Simulation summary

With hybrid DFT (HSE06), we obtain for a (100) slab of VRb2Cl3F (space group Immm) (thickness t = 4.2 Å) (remark: not the ground state) a largest spin moment on one atom of 2.299 μB.
Calculations on Mg2PdAu3Zn10 (space group Cm) with PET-MAD-S 1.6 (machine-learned potential) yield a volume of 15.9 Å³ per atom.